{"compound": "LiOH·H2O", "space_group": "No. 12", "method": "DFT-r2SCAN", "computed least direct gap [eV]": 5.64}
{"compound": "NaGaS2", "space_group": "No. 33", "method": "DFT-PBE", "density [g/cm³]": 2.70, "energy above competing phases [meV/atom]": 7, "cohesive energy [eV/atom]": 3.42}
{"compound": "oldhamite (calcium sulfide)", "method": "DFT-PBE", "net magnetic moment [μB/atom]": 0.00}
{"compound": "ReF4", "space_group": "P2/c", "method": "r²SCAN+rVV10", "volume [Å³/atom]": 13.7}
{"compound": "NaMnAs", "space_group": "P4/nmm", "method": "DFT-HSE06", "largest atomic moment [μB]": 4.25, "magnetisation [T]": 0.00, "measured": "ordered moment = 4.01 μB (PbFCl type, for Mn, extrapolated to 0 K)"}
{"compound": "Ho2NiPt7", "space_group": "No. 25", "method": "DFT-r2SCAN", "mass that the first step takes up as O2 [%]": 0.5}
{"compound": "Li6Mn5O12", "space_group": "No. 5", "method": "r²SCAN+U", "net magnetic moment [μB/atom]": 0.13}
{"compound": "TmBi2O4I", "space_group": "No. 123", "method": "DFT-PBE", "bulk modulus [GPa]": 66}
{"compound": "LaMgAl", "space_group": "No. 74", "method": "DFT-r2SCAN", "shear modulus [GPa]": 35, "Young's modulus [GPa]": 85}
{"compound": "NiZr2NbTe6", "space_group": "No. 2", "method": "DFT-r2SCAN", "largest atomic moment [μB]": 0.37, "magnetisation [T]": 0.00, "size of the spin polarisation at Fermi level [%]": 0.0, "lead of parallel spins over the best other order [meV per magnetic atom]": -3}
{"compound": "Cs2O", "space_group": "P21/c", "method": "r²SCAN+rVV10", "density [g/cm³]": 5.05, "energy above competing phases [meV/atom]": 34, "cohesive energy [eV/atom]": 2.63, "measured": "Cs2O (R-3m): cohesive energy = 2.58 eV per atom (heats of formation); Cs2O (hexagonal, R-3m): density = 4.65 g/cm³ (298 K)"}
{"compound": "SrTa2O6 (strontium metatantalate)", "space_group": "No. 12", "method": "DFT-PBE", "density [g/cm³]": 6.66, "energy above competing phases [meV/atom]": 30, "cohesive energy [eV/atom]": 7.06}
{"compound": "BiAuOBr2", "space_group": "No. 67", "method": "r²SCAN+rVV10", "volume [Å³/atom]": 23.5}
{"compound": "SmAl2Ge2", "space_group": "P-3m1", "method": "DFT-r2SCAN", "remark": "4f moments left out", "net magnetic moment [μB/atom]": 0.00}
{"compound": "RaCO3 (radium carbonate)", "space_group": "No. 186", "method": "DFT-r2SCAN", "volume [Å³/atom]": 16.4}
{"compound": "K2InCl3", "space_group": "Cmmm", "method": "DD-RSH-CAM with spin-orbit coupling", "computed excess of the least direct gap over the band gap by DD-RSH-CAM [eV]": 0.23}